Computed values

tetragonal (P42/nmc) ZrO2 with La on 12.5% of the cation sites and compensating vacancies on 3.12% of the O sites, with the dopants filling adjacent cation planes in turn, normal to the polar phase's a axis, stress-free, Zr28La4O62 cell / PBEsol (remark: not checked against measurements; the tetragonal cell is distorted, and is tetragonal only on average) / shortest edge length of the pseudo-cubic unit cell: 5.143 Å / length of the middle pseudocubic axis: 5.186 Å / maximum pseudocubic lattice parameter: 5.190 Å
Sn-substituted HfO<sub>2</sub> with the tetragonal P42/nmc structure and an Sn cation fraction of 6.25%, epitaxially strained to the (111) plane of the polar phase at +2% biaxial strain, in its own lowest-energy orientation, single Hf<sub>30</sub>Sn<sub>2</sub>O<sub>64</sub> SQS / PBEsol (remark: not checked against measurements; the tetragonal cell is distorted, and is tetragonal only on average) / shortest edge length of the pseudo-cubic unit cell: 5.076 Å / length of the middle pseudocubic axis: 5.090 Å / maximum pseudocubic lattice parameter: 5.203 Å